DFT results

Ti2S3 (titanium(III) sulfide) (Immm) by DFT (PBEsol) → density 3.837 g/cm³, mean distance to the nearest neighbour 2.402 Å, mean distance from S to its 4 nearest neighbours 2.418 Å; vs measured: Ti2S3 (phase not stated): density 3.584 g/cm³
Ge5SSe2Te2 (R3m) by DFT (PBEsol) → density 5.937 g/cm³, lattice constant a 4.006 Å
SnSi3S8 (P-4) by DFT (r2SCAN) → density 2.670 g/cm³, mean distance to the nearest neighbour 2.155 Å, lattice constant a 5.610 Å, lattice constant c 9.078 Å, mean distance from Si to its 4 nearest neighbours 2.137 Å, mean distance from Sn to its 4 nearest neighbours 2.410 Å
In3AlGaSb5 (Cm) by DFT (r2SCAN) → density 5.342 g/cm³, mean distance to the nearest neighbour 2.716 Å, lattice constant a 14.99 Å, lattice constant b 4.521 Å, lattice constant c 11.06 Å, β of the conventional cell 119.5 °
SrZn2Cl2F4 (Cm) by DFT (r2SCAN) → density 3.920 g/cm³, mean distance to the nearest neighbour 2.112 Å, lattice constant a 9.949 Å, lattice constant b 4.587 Å, lattice constant c 7.328 Å, β of the conventional cell 112.3 °
BeZnPb2N4 (I-4) by DFT (r2SCAN) → density 8.549 g/cm³, mean distance to the nearest neighbour 1.929 Å, lattice constant a 4.702 Å, lattice constant c 9.571 Å, mean distance from the Pb site to its 4 nearest neighbours 2.200 Å
NbMo4 (Fmmm) by DFT (r2SCAN) → density 9.849 g/cm³, mean distance to the nearest neighbour 2.732 Å, mean distance from Nb to its 8 nearest neighbours 2.785 Å
Pb2SrS3 (P-3m1) by DFT (r2SCAN) → density 6.109 g/cm³, mean distance to the nearest neighbour 2.998 Å, lattice constant a 4.247 Å, lattice constant c 10.41 Å, mean distance from the Pb site to its 6 nearest neighbours 3.006 Å
Ba2Sr2Cd4Si3Ge (I4mm) by DFT (r2SCAN) → density 5.340 g/cm³, mean distance to the nearest neighbour 3.014 Å, lattice constant a 6.503 Å, lattice constant c 15.54 Å, mean distance from the Cd site to its 4 nearest neighbours 2.852 Å
YZrAl (P4/nmm) by DFT (r2SCAN) → density 4.589 g/cm³, mean distance to the nearest neighbour 3.026 Å, lattice constant a 4.316 Å, lattice constant c 8.045 Å, mean distance from the Zr site to its 8 nearest neighbours 3.011 Å
CsCdYF6 (P312) by DFT (r2SCAN) → density 3.784 g/cm³, mean distance to the nearest neighbour 2.284 Å, lattice constant a 6.035 Å, lattice constant c 6.236 Å, mean distance from the Cs site to its 6 nearest neighbours 3.040 Å
V5Ag (Cmmm) by DFT (r2SCAN) → density 7.237 g/cm³, mean distance to the nearest neighbour 2.478 Å, lattice constant a 4.466 Å, lattice constant b 12.28 Å, lattice constant c 3.035 Å, mean distance from the Ag site to its 14 nearest neighbours 2.840 Å
TaCrSiC3 (P3m1) by DFT (r2SCAN) → density 6.878 g/cm³, mean distance to the nearest neighbour 1.956 Å, lattice constant a 3.199 Å, lattice constant c 8.095 Å, mean distance from the Cr site to its 4 nearest neighbours 1.974 Å
TaWMo2N4 (Pmm2) by DFT (r2SCAN) → density 12.37 g/cm³, mean distance to the nearest neighbour 2.169 Å, lattice constant a 2.885 Å, lattice constant b 5.720 Å, lattice constant c 4.986 Å, mean distance from the N site to its 6 nearest neighbours 2.194 Å
ZnInGaTe3S (P1) by hybrid DFT (HSE06) → density 5.233 g/cm³, mean distance to the nearest neighbour 2.495 Å, lattice constant a 5.913 Å, lattice constant b 5.925 Å, lattice constant c 7.262 Å, mean distance from Te to its 3 nearest neighbours 2.705 Å
GdAgO (P4/nmm) by DFT (PBEsol) → density 8.489 g/cm³, mean distance to the nearest neighbour 2.448 Å, lattice constant a 3.843 Å, lattice constant c 7.446 Å, mean distance from the Gd site to its 4 nearest neighbours 2.236 Å
Ca2Zn2SiGe (C2/m) by DFT (r2SCAN) → density 4.044 g/cm³, mean distance to the nearest neighbour 2.678 Å, lattice constant a 18.11 Å, lattice constant b 4.223 Å, lattice constant c 7.319 Å, β of the conventional cell 113.8 °
HfZnCuAl (F-43m) by DFT (r2SCAN) → density 9.088 g/cm³, mean distance to the nearest neighbour 2.707 Å, lattice constant a 6.252 Å, mean distance from the Zn site to its 8 nearest neighbours 2.707 Å
MoS2 (molybdenum disulfide) (P42/mnm) by DFT (r2SCAN) → density 4.795 g/cm³, mean distance to the nearest neighbour 2.381 Å, lattice constant a 5.839 Å, lattice constant c 3.251 Å, mean distance from the S site to its 3 nearest neighbours 2.385 Å; vs measured: MoS2 (hexagonal, molybdenite, P63/mmc): density 5.06 g/cm³ (288 K)
Pb2Zn2S3Se (R-3m) by DFT (r2SCAN) → density 6.917 g/cm³, mean distance to the nearest neighbour 2.740 Å, lattice constant a 3.889 Å, lattice constant c 39.61 Å, mean distance from the Zn site to its 6 nearest neighbours 2.623 Å
SiSH2 (Cm) by rVV10 → density 1.452 g/cm³, mean distance to the nearest neighbour 1.547 Å, lattice constant a 5.802 Å, lattice constant b 3.349 Å, β of the conventional cell 106.9 °, mean distance from the Si site to its 3 nearest neighbours 2.344 Å
Hf4CuGeN2 (P-6m2) by DFT (r2SCAN) → density 12.15 g/cm³, mean distance to the nearest neighbour 2.381 Å, lattice constant a 3.214 Å, lattice constant c 13.41 Å, mean distance from the Cu site to its 12 nearest neighbours 2.991 Å
Cs2Rb6TeSe3 (Fmm2) by hybrid DFT (HSE06) → density 3.326 g/cm³, mean distance to the nearest neighbour 3.556 Å, lattice constant a 11.73 Å, lattice constant b 11.74 Å, lattice constant c 16.58 Å, mean distance from Te to its 8 nearest neighbours 3.683 Å
Nb2TaC3 (Immm) by DFT (r2SCAN) → density 9.948 g/cm³, mean distance to the nearest neighbour 2.227 Å, lattice constant a 3.166 Å, lattice constant b 4.468 Å, lattice constant c 9.505 Å, mean distance from the Ta site to its 6 nearest neighbours 2.225 Å
Ge2BiSbS5 (Cm) by DFT (r2SCAN) → density 4.674 g/cm³, mean distance to the nearest neighbour 2.460 Å, lattice constant a 12.42 Å, lattice constant b 5.531 Å, lattice constant c 8.712 Å, β of the conventional cell 130.9 °
Al3Zr (zirconium trialuminide) (P4/mmm) by DFT (r2SCAN) → density 4.024 g/cm³, mean distance to the nearest neighbour 2.889 Å, lattice constant a 2.889 Å, lattice constant c 8.510 Å, mean distance from the Al site to its 12 nearest neighbours 2.918 Å; vs measured: Al3Zr (tetragonal, I4/mmm): density 4.1 g/cm³
In2GaAlSbAs2P (Cm) by DFT (r2SCAN) → density 4.944 g/cm³, mean distance to the nearest neighbour 2.487 Å, lattice constant a 13.90 Å, lattice constant b 4.221 Å, lattice constant c 7.301 Å, β of the conventional cell 99.61 °
Zr4GaZnC2 (P-6m2) by DFT (PBEsol) → density 6.555 g/cm³, mean distance to the nearest neighbour 2.451 Å, lattice constant a 3.288 Å, lattice constant c 14.18 Å, mean distance from the Zn site to its 12 nearest neighbours 3.134 Å
CdBe5S5Se (P3m1) by DFT (r2SCAN) → density 3.334 g/cm³, mean distance to the nearest neighbour 2.145 Å, lattice constant a 3.568 Å, lattice constant c 17.92 Å, mean distance from the Be site to its 4 nearest neighbours 2.162 Å
Mo3SSe3Te2 (P3m1) by r2SCAN+rVV10 → density 6.886 g/cm³, mean distance to the nearest neighbour 2.557 Å, lattice constant a 3.355 Å, lattice constant c 20.09 Å, mean distance from the Mo site to its 6 nearest neighbours 2.589 Å
Tl2TiBr6 (C2/m) by hybrid DFT (HSE06) → density 5.263 g/cm³, mean distance to the nearest neighbour 2.710 Å, lattice constant a 12.83 Å, lattice constant b 7.423 Å, lattice constant c 7.630 Å, β of the conventional cell 125.6 °
A15 V3Al, [110] axis strained uniaxially by +0.75% by DFT (PBEsol) → density 5.566 g/cm³, mean distance to the nearest neighbour 2.380 Å, shortest distance from V to its first shell of neighbours 2.273 Å, longest distance from V to its first shell of neighbours 2.967 Å, mean transverse strain -0.361 %